At the DD-PBE0 on HSE06 geometries level, the vacancy-Sc pair (v$_\text{Mg}$–Sc$_\text{Mg}$) in periclase (magnesia) (charge +2, spin 3/2, about C2v symmetry, nucleus: Mg with 6 O at 2.03 to 2.20 Å, 4.78 Å from the atom with the most spin, mean of 2 alike) shows a quadrupole coupling eQVzz/h of ²⁵Mg of 4.06 MHz and a net spin on the atom (in its Voronoi cell) of 0.005 electrons.